DD-PBE0 predicts that the F_O defect in a-In-Ga-Zn-O with a cation ratio of In:Ga:Zn = 1:1:4 (Fermi energy set to the CBM, with respect to ½F₂ and ½O₂) (remark: a learned potential made the glass; not checked against measurements; some of its traps are shallow in r2SCAN, and may ionise in a larger cell) has a standard deviation of the defect formation energy across sites (q = -1) of 0.44 eV.
HISS gives a substitutional chlorine impurity (Cl_O) in low-density (5.53 g cm⁻³) amorphous InGaZnO₄ (Fermi energy set to the CBM, with respect to ½Cl₂ and ½O₂) (remark: a learned potential made the glass; not checked against measurements; some of its traps are shallow in r2SCAN, and may ionise in a larger cell) a standard deviation of the defect formation energy across sites (q = -1) of 0.65 eV.
DD-PBE0 predicts that oxygen vacancy in amorphous indium–gallium–zinc oxide (In:Ga:Zn atomic ratio 4:1:1) (EF at the CBM, referenced to ½O₂) (remark: a learned potential made the glass; not checked against measurements; some of its traps are shallow in r2SCAN, and may ionise in a larger cell) has a standard deviation of the defect formation energy across sites (q = 0) of 0.28 eV.
HISS gives amorphous gallium zinc oxide (Ga:Zn = 1:5 in atomic ratio) with interstitial hydrogen (EF at the CBM, referenced to ½H₂) (remark: a learned potential made the glass; not checked against measurements) a standard deviation of the defect formation energy across sites (q = +1) of 0.30 eV and a standard deviation of the formation energy over sites in charge state -1 (only hydride configurations counted for charge -1) of 0.36 eV.
DD-PBE0 predicts that amorphous indium zinc oxide (1:3 In:Zn) with one O replaced by N (Fermi energy set to the CBM, with respect to ½N₂ and ½O₂) (remark: a learned potential made the glass; not checked against measurements, and a related check on crystals missed; a single hole may be bound too weakly) has a standard deviation of the defect formation energy across sites (q = 0) of 0.18 eV.
DFT-r2SCAN predicts that chlorine interstitial defect in amorphous In-Ga-Zn oxide of metal composition In:Ga:Zn = 2:1:1 (EF at the CBM, referenced to ½Cl₂) (remark: a learned potential made the glass; not checked against measurements) has a standard deviation of the defect formation energy across sites (q = -1) of 0.60 eV.
DFT-HSE06 predicts that hydrogen interstitial defect in amorphous In-Ga-Zn oxide of metal composition In:Ga:Zn = 1:3:2 (EF at the CBM, referenced to ½H₂) (remark: a learned potential made the glass; not checked against measurements; some of its traps are shallow in r2SCAN, and may ionise in a larger cell) has a standard deviation of the defect formation energy across sites (q = -1) of 0.29 eV.
DFT-r2SCAN predicts that amorphous indium zinc oxide (In:Zn = 5:1 in atomic ratio) with interstitial hydrogen (EF at the CBM, referenced to ½H₂) (remark: a learned potential made the glass; not checked against measurements; some of its traps are shallow in r2SCAN, and may ionise in a larger cell) has a standard deviation of the defect formation energy across sites (q = -1) of 0.45 eV.
DFT-HSE06 predicts that H_O in a-InGaO (In:Ga = 1:5) (Fermi energy set to the CBM, with respect to ½O₂ and ½H₂) (remark: a learned potential made the glass; not checked against measurements) has a standard deviation of the defect formation energy across sites (q = +1) of 0.37 eV.
HSE06 (relaxed in HSE06) gives a V_O filled by two H in amorphous In-Ga-Zn-O, In:Ga:Zn = 3:1:1 (Fermi energy set to the CBM, with respect to ½O₂ and ½H₂) (remark: a learned potential made the glass; not checked against measurements) a standard deviation of the defect formation energy across sites (q = +2) of 0.64 eV and a standard deviation of the defect formation energy across sites (q = 0) of 0.60 eV.
DFT-HSE06 gives hydrogen interstitial defect in amorphous In-Ga-Zn oxide of metal composition In:Ga:Zn = 4:2:3 (EF at the CBM, referenced to ½H₂) (remark: a learned potential made the glass; not checked against measurements; some of its traps are shallow in r2SCAN, and may ionise in a larger cell) a standard deviation of the defect formation energy across sites (q = -1) of 0.43 eV.
HISS predicts that the F_O defect in a-In-Ga-Zn-O with a cation ratio of In:Ga:Zn = 2:1:2 (Fermi energy set to the CBM, with respect to ½F₂ and ½O₂) (remark: a learned potential made the glass; not checked against measurements; some sites trap no further electrons; some of its traps are shallow in r2SCAN, and may ionise in a larger cell) has a standard deviation of the defect formation energy across sites (q = -1) of 0.66 eV.
DFT-r2SCAN predicts that O vacancy in amorphous In–Ga–O with a cation ratio In:Ga of 2:1 (EF at the CBM, referenced to ½O₂) (remark: a learned potential made the glass; not checked against measurements; some of its traps are shallow in r2SCAN, and may ionise in a larger cell) has a standard deviation of the defect formation energy across sites (q = 0) of 0.44 eV.
DFT-r2SCAN predicts that interstitial O in amorphous In-Ga-Zn oxide (In:Ga:Zn = 2:1:3) (Fermi level at the conduction band minimum, against ½O2) (remark: a learned potential made the glass; not checked against measurements, and a related check on crystals missed) has a standard deviation of the defect formation energy across sites (q = 0) of 0.24 eV and a standard deviation of the defect formation energy across sites (q = -2) of 0.44 eV.
HSE06 (relaxed in HSE06) predicts that the F_O defect in a-In-Ga-Zn-O with a cation ratio of In:Ga:Zn = 1:1:2 (Fermi energy set to the CBM, with respect to ½F₂ and ½O₂) (remark: a learned potential made the glass; not checked against measurements; some of its traps are shallow in r2SCAN, and may ionise in a larger cell) has a standard deviation of the defect formation energy across sites (q = -1) of 0.69 eV.
DFT-HSE06 gives one H atom captured in an O vacancy in a-InGaZnO_x (In:Ga:Zn = 10:1:1) (Fermi energy set to the CBM, with respect to ½O₂ and ½H₂) (remark: a learned potential made the glass; not checked against measurements) a standard deviation of the defect formation energy across sites (q = +1) of 0.31 eV.
HISS predicts that one H atom captured in an O vacancy in a-InGaZnO_x (In:Ga:Zn = 3:1:2) (Fermi energy set to the CBM, with respect to ½O₂ and ½H₂) (remark: a learned potential made the glass; not checked against measurements) has a standard deviation of the defect formation energy across sites (q = +1) of 0.29 eV.
DFT-r2SCAN predicts that amorphous indium zinc oxide (1:2 In:Zn) with one O replaced by N (Fermi energy set to the CBM, with respect to ½N₂ and ½O₂) (remark: a learned potential made the glass; not checked against measurements, and a related check on crystals missed) has a standard deviation of the defect formation energy across sites (q = +1) of 0.35 eV and a standard deviation of the defect formation energy across sites (q = -1) of 0.27 eV.
DFT-HSE06 predicts that an O vacancy in amorphous In-Ga-Zn oxide (In:Ga:Zn = 5:1:6) (Fermi level at the conduction band minimum, against ½O2) (remark: a learned potential made the glass; not checked against measurements) has a standard deviation of the defect formation energy across sites (q = +2) of 0.61 eV.
DFT-HSE06 predicts that interstitial Cl in amorphous In-Ga-Zn oxide (In:Ga:Zn = 5:1:3) (Fermi level at the conduction band minimum, against ½Cl2) (remark: a learned potential made the glass; not checked against measurements) has a standard deviation of the defect formation energy across sites (q = -1) of 0.41 eV.
DFT-HSE06 predicts that amorphous indium gallium oxide (In:Ga = 3:1 in atomic ratio) with interstitial chlorine (EF at the CBM, referenced to ½Cl₂) (remark: a learned potential made the glass; not checked against measurements) has a standard deviation of the defect formation energy across sites (q = -1) of 0.28 eV.
DD-PBE0 predicts that chlorine interstitial defect in amorphous In-Ga-Zn oxide of metal composition In:Ga:Zn = 2:3:1 (EF at the CBM, referenced to ½Cl₂) (remark: a learned potential made the glass; not checked against measurements) has a standard deviation of the defect formation energy across sites (q = -1) of 0.48 eV.
HISS gives two H trapped at one O vacancy in amorphous Ga₂O₃ (Fermi energy set to the CBM, with respect to ½O₂ and ½H₂) (remark: a learned potential made the glass; not checked against measurements) a standard deviation of the defect formation energy across sites (q = +2) of 0.35 eV and a standard deviation of the defect formation energy across sites (q = 0) of 0.34 eV.
DD-PBE0 predicts that amorphous indium gallium oxide (1:1 In:Ga) with one O replaced by F (Fermi energy set to the CBM, with respect to ½F₂ and ½O₂) (remark: a learned potential made the glass; not checked against measurements; some sites trap no further electrons; some of its traps are shallow in r2SCAN, and may ionise in a larger cell) has a standard deviation of the defect formation energy across sites (q = -1) of 0.59 eV.
DFT-HSE06 gives two H at a single O vacancy site in amorphous In Zn oxide with In and Zn in the atomic ratio 1:1 (Fermi energy set to the CBM, with respect to ½O₂ and ½H₂) (remark: a learned potential made the glass; not checked against measurements) a standard deviation of the defect formation energy across sites (q = +2) of 0.21 eV and a standard deviation of the defect formation energy across sites (q = 0) of 0.48 eV.
DD-PBE0 gives oxygen vacancy in amorphous indium–gallium–zinc oxide (In:Ga:Zn atomic ratio 1:3:6) (EF at the CBM, referenced to ½O₂) (remark: a learned potential made the glass; not checked against measurements; some of its traps are shallow in r2SCAN, and may ionise in a larger cell) a standard deviation of the defect formation energy across sites (q = 0) of 0.28 eV.
DFT-HSE06 predicts that one H atom captured in an O vacancy in a-InGaZnO_x (In:Ga:Zn = 1:4:1) (Fermi energy set to the CBM, with respect to ½O₂ and ½H₂) (remark: a learned potential made the glass; not checked against measurements) has a standard deviation of the defect formation energy across sites (q = +1) of 0.35 eV.
DFT-HSE06 predicts that O vacancy in amorphous In–Zn–O with a cation ratio In:Zn of 1:5 (EF at the CBM, referenced to ½O₂) (remark: a learned potential made the glass; not checked against measurements) has a standard deviation of the defect formation energy across sites (q = +2) of 0.63 eV.
HSE06 (relaxed in HSE06) predicts that chlorine interstitial defect in amorphous In-Ga-Zn oxide of metal composition In:Ga:Zn = 3:2:1 (EF at the CBM, referenced to ½Cl₂) (remark: a learned potential made the glass; not checked against measurements) has a standard deviation of the defect formation energy across sites (q = -1) of 0.45 eV.
DFT-HSE06 predicts that Cl on O's site in amorphous In-Zn oxide (In:Zn = 2:1) (Fermi level at the conduction band minimum, against ½Cl2 and ½O2) (remark: a learned potential made the glass; not checked against measurements; some sites trap no further electrons) has a standard deviation of the defect formation energy across sites (q = +1) of 0.34 eV.
DD-PBE0 predicts that F interstitial defect in amorphous In₂O₃ (EF at the CBM, referenced to ½F₂) (remark: a learned potential made the glass; not checked against measurements) has a standard deviation of the defect formation energy across sites (q = -1) of 0.31 eV.